{"formula": "wurtzite Al0.75Sc0.25N with Zr on 6.25% of the cation sites and compensating vacancies on 2.08% of the cation sites", "case": "stress-free, one quasi-random Al32Sc12Zr3N48 cell, single domain", "xc": "HSE06", "remark": "the same calculation in r2SCAN+rVV10 missed its lab check", "piezo coefficient d33 [pm/V]": 21.6, "piezo coefficient d31 [pm/V]": -7.4, "piezo coefficient d15 [pm/V]": -1.9, "effective d33,f of a film clamped by its substrate, along c [pm/V]": 12.81}
{"formula": "a parallel bilayer of PtS2 on GaS in AbbA CaB stacking", "case": "sites lettered from the bottom, anions in capitals, strained to a common lattice", "xc": "HSE06 on r2SCAN+rVV10 geometries", "remark": "not checked against measurements", "calculated VBM–CBM gap [eV]": 2.20}
{"formula": "amorphous SiO2 surface with an OH density of 4.1 nm⁻²", "case": "reaction hexyne → C6H10(HO)* (in which the surface's Si-O bond parts, with what it took from the surface in brackets; hexyne = 3-hexyne), at a gas pressure of 10 Pa, in a 1.45 nm² simulation cell", "xc": "transition-state theory on HSE06-D3(BJ)//r2SCAN+rVV10", "remark": "r2SCAN+rVV10 missed its lab check on sticking probabilities; one patch of a glass that a learned potential made; the slab has a lower form; with estimated vibrations", "log10(r_net / s⁻¹) per site at 150 °C, competing reactions neglected": -15.2, "log10(r_net / s⁻¹) per site at 250 °C, competing reactions neglected": -12.6, "log10(r_net / s⁻¹) per site at 350 °C, competing reactions neglected": -10.7, "log10(r_net / s⁻¹) per site at 450 °C, competing reactions neglected": -9.4}
{"formula": "ordered Hf0.5Zr0.5O2", "sg": "Pc", "case": "nitrogen dopant on an oxygen site (N(O)), polar orthorhombic phase, Hf and Zr in alternate (001) planes, charge 0, spin 1/2, on the O site with 2 Hf and 1 Zr at a mean 2.11 Å, about C1 symmetry, nucleus: Hf with 6 O at 2.04 to 2.24 Å and 1 N at 2.18 Å, 2.18 Å from the atom with the most spin", "xc": "HSE06", "remark": "this charge is never the stable one", "Voronoi spin population of the atom [electrons]": -0.006, "N_s↑ − N_s↓ in the atom's PAW sphere [electrons]": -0.001, "d-projected spin magnetization within the atom's PAW sphere [electrons]": -0.008}
{"formula": "aqueous complexation of [Cu(H2O)6]²⁺ by C2H7NO yielding [Cu(C2H7NO)(H2O)4]²⁺ + 2 H2O", "case": "ligand, in any protonation state: ethanolamine", "xc": "r2SCAN-D4/SMD//B3LYP-D4 with 12 explicit outer waters", "remark": "the same calculation in ωB97M-V/SMD missed its lab check; the method's mean absolute error on like measurements is 1.9 log units", "log K for binding at 25 °C": 7.8}
{"formula": "reaction Rh(CH3CH(CH2)CH3)F* → RhF* + CH3CH(CH2)CH3* on Al/Rh-terminated RhAl(110)", "xc": "harmonic transition-state theory on rev-vdW-DF2", "remark": "this method missed its lab check on barriers; further bonds break past the saddle", "base-10 logarithm of the forward reaction rate constant in s⁻¹ at 200 °C": 4.3, "base-10 logarithm of the forward reaction rate constant in s⁻¹ at 300 °C": 5.8, "base-10 logarithm of the forward reaction rate constant in s⁻¹ at 400 °C": 6.9, "log10 k_b (s⁻¹ per site, unit coverages) at 300 °C": 11.2}
{"formula": "CHOH on ethylbenzene-modified Ru(0001) (1.3 ethylbenzene molecules nm⁻²)", "case": "1.59 nm² cell, PhEt: ethylbenzene", "xc": "r2SCAN+rVV10//rev-vdW-DF2", "remark": "the same calculation in rev-vdW-DF2 missed its lab check on clean surfaces; an adsorbed state may be short-lived; the clean surface's cell may differ in width", "ΔΔE_ads vs. clean surface (positive = weaker binding) [eV]": 0.26}
{"formula": "gaseous CoI", "case": "name: cobalt monoiodide", "xc": "ωB97M-V//ωB97X-D3(BJ)", "remark": "not checked against measurements; a ground state's spin is unsure", "adiabatic electron affinity [eV]": 1.44}
{"formula": "Be + Tc system (two neutral atoms in free space)", "case": "energies in the center-of-mass system, collision at zero impact parameter, lowest state found", "xc": "scalar-relativistic PBE0", "remark": "not checked against measurements", "apsis of the collision at 1000 eV [angstrom]": 0.3538, "apsis of the collision at 3000 eV [angstrom]": 0.2133}
{"formula": "IrF adsorbed on Ir(211) precovered with 16.4 B per nm²", "case": "1.09 nm² cell", "xc": "rev-vdW-DF2", "remark": "this method missed its lab check on clean surfaces", "formation energy w.r.t. Ir(s) + HF(g) + H2(g) [eV]": -0.82, "ΔΔE_ads vs. clean surface (positive = weaker binding) [eV]": -0.58}
{"formula": "surface reaction Al(N(CH3)2)_ad → Al_ad + N(CH3)2_ad on the (110) facet of Mo", "xc": "harmonic transition-state theory on r2SCAN+rVV10//rev-vdW-DF2", "remark": "the same calculation in rev-vdW-DF2 missed its lab check on barriers", "base-10 logarithm of the forward reaction rate constant in s⁻¹ at 200 °C": 6.3, "base-10 logarithm of the forward reaction rate constant in s⁻¹ at 300 °C": 7.5, "base-10 logarithm of the forward reaction rate constant in s⁻¹ at 400 °C": 8.3, "log10 k_b (s⁻¹ per site, unit coverages) at 300 °C": 6.2}
{"formula": "ZnInGaO4", "sg": "R3m", "case": "Cr on Ga's site", "xc": "r2SCAN", "nearest-neighbor Cr-O distance (charge state +3) [angstrom]": 1.72, "displacement of Cr from the lattice site in charge state +3 [angstrom]": 0.04, "nearest-neighbor Cr-O distance (charge state +2) [angstrom]": 1.72, "displacement of Cr from the lattice site in charge state +2 [angstrom]": 0.05, "nearest-neighbor Cr-O distance (charge state +1) [angstrom]": 1.81, "displacement of Cr from the lattice site in charge state +1 [angstrom]": 0.02}
{"formula": "amorphous In-Ga-Zn oxide (In:Ga:Zn = 2:1:1)", "case": "O atom (neighbours Zn at 2.00 Å (which has 5 O), Zn at 2.03 Å (4 O), In at 2.11 Å (5 O), In at 2.19 Å (5 O)), defect-free, quenched sample 4, 1 eV broadening, energy scale calibrated to ZnO's measured peak", "xc": "LAK with a full core hole on r2SCAN geometries", "remark": "not checked against measurements; a learned potential made the glass", "O K-edge XANES peak height (absolute cross section, peak 1 of 4) [Mb]": 0.79, "peak absorption cross section at the oxygen K edge (2nd peak out of 4) [Mb]": 0.74, "O K-edge absorption cross section at the 3rd of 4 peaks [Mb]": 0.71, "photoabsorption cross-section σ at O K-edge peak 4 of 4 [Mb]": 0.44}
{"formula": "the aqueous cleavage of the Si-N bond of Si(NH2)2F-NHSiH3 (a cluster model of silicon nitride) by HF", "case": "6 further explicit waters, etchant at 1 mol/L, associative path", "xc": "ωB97M-V/SMD//B3LYP-D4", "remark": "this method missed its lab check", "electronic complexation energy (reactant complex minus separated reactants) [kJ/mol]": -60.4, "electronic energy of the Si–F bond-forming first transition state with respect to the separated reactants [kJ/mol]": -48.8, "electronic energy of the first intermediate (adduct) relative to the separated reactants [kJ/mol]": -122.4, "ΔE_el(TS2, Si–O formation) vs. separated reactants [kJ/mol]": -71.4, "ΔE_el(separated reactants → adduct IM2) [kJ/mol]": -86.8, "third-step (H transfer) transition-state electronic energy relative to the reactants at infinite separation [kJ/mol]": -82.3}
{"formula": "the gas-phase dissociative ionization e⁻ + ReO3Cl → ReO2Cl⁺ + O + 2 e⁻", "xc": "CCSD(T)//ωB97X-D3(BJ)", "remark": "not checked against measurements; some of this molecule's thresholds have a large triples correction", "0 K thermochemical limit for the reaction [eV]": 15.70}
{"formula": "reaction 3 NiSi(s) + Ni(PF3)4(g) → 2/3 Ni5P4(s) + 2/3 NiP2(s) + 3 SiF4(g)", "xc": "RPBE//rev-vdW-DF2", "remark": "this method missed its lab check, putting depositions too far uphill", "ΔE_elec of reaction [eV]": -8.33, "reaction Gibbs energy at 200 °C with all gaseous species at partial pressures of 1 bar [eV]": -9.56, "reaction Gibbs energy at 300 °C with all gaseous species at partial pressures of 1 bar [eV]": -9.80, "reaction Gibbs energy at 400 °C with all gaseous species at partial pressures of 1 bar [eV]": -10.02}